First-principles data

## YIrCd2 (space group Cmcm)
r2SCAN meta-GGA results
shear modulus G: 31 GPa
elastic modulus: 85 GPa

## Li2HfTeO6 (space group R3)
r²SCAN+rVV10 results
shear modulus G: 104 GPa
elastic modulus: 251 GPa